{"formula": "monoclinic SnGe₂As₃", "sg": "Cm, No. 8", "xc": "MS1", "remark": "doubtful: it includes the strain energy of another functional's geometry", "mixing enthalpy with respect to C2/m GeAs and C2/m SnAs [meV/atom]": 17.22}